First-principles data

FeCo$_{4}$Pd (P3m1) / PBEsol / formation enthalpy: 0.1 eV/atom
W$_{2}$Mo$_{3}$N$_{5}$ (P$\bar{6}$m2) / PBEsol / formation enthalpy: -0.4 eV/atom
BaSrRh2Co2As4 (C222) / r2SCAN / formation enthalpy: -0.7 eV/atom
TiWSi$_{2}$ (Pmn2$_{1}$) / PBEsol / formation enthalpy: -0.5 eV/atom
CdSnZn$_{2}$Te$_{4}$ (C2/m) / HSE06 / formation enthalpy: -0.3 eV/atom
Hf$_{2}$Zr$_{3}$TiN$_{6}$ (P$\bar{6}$2m) / HSE06 / formation enthalpy: -1.8 eV/atom
La$_{2}$RuCuZn$_{4}$ (Amm2) / vdW-DF2 / formation enthalpy: -0.4 eV/atom
MoNi$_{2}$ (Fd$\bar{3}$m) / OFR2 / formation enthalpy: 0.0 eV/atom
Y$_{2}$CrN (R$\bar{3}$m) / SevenNet-l3i5 (machine-learned potential) / formation enthalpy: -0.4 eV/atom
TiWC (P31m) / PBEsol / formation enthalpy: -0.5 eV/atom
HfNbRh$_{6}$ (P4/mmm) / r2SCAN+SOC / formation enthalpy: -0.7 eV/atom
KRbAuBr$_{3}$I (Pm) / r2SCAN / formation enthalpy: -1.3 eV/atom